Calculated properties

Li₇AlNb₂O₁₀ (lithium aluminum niobium oxide) (P1), (-111)-oriented surface / r2SCAN / surface formation energy: 0.98 J m-2
KNa₂SbO₄ (P2/c), ion: O, by: vacancy, directions: 1 / PBEsol (on a learned potential's structures, which DFT didn't relax again where its forces were small, with any size correction from that potential's own relaxations) (remark: here with no correction for the supercell's size) / activation energy for oxygen migration by the vacancy mechanism along the most favourable path: 0.64 eV
Ni(BF₄)F (I-4) / r²SCAN+U / E_f: -2.71 eV per atom
Ag₃SnGe₄P₆ (I-42m), (103)-oriented surface / r2SCAN (remark: perhaps lowered by a distortion) / surface formation energy: 0.87 J m-2